Q: What does ωB97X-D3(BJ) give for an intermediate in the gas-phase oxidative addition of SiHCl3 to RhCl(CO) to give RhH(SiCl3)Cl(CO) (2S + 1 = 3, old and new bonds coexisting)?
A: The entropy at 298 K and 1 bar relative to the separated reactants is -139.2 J/(mol K), the Rh-Cl distance (additional bond between the two reactants) is 2.69 Å, the Rh-Cl Mayer bond order (additional bond between the two reactants) is 0.30, the total Hirshfeld charge on the first reactant's atoms is -0.08 e and the net spin population on the first reactant's atoms is 1.79.

Q: What does ωB97X-D3(BJ) give for the reactant complex of the gas-phase ligand exchange Ni(CH2CHCH2)Cp + Al(N(CH3)2)3 → Ni(N(CH3)2)Cp + Al(CH2CHCH2)(N(CH3)2)2 (total electron spin 0)?
A: The entropy at 298 K and 1 bar relative to the separated reactants is -176.9 J/(mol K) and the total Hirshfeld charge on the first reactant's atoms is 0.00 e.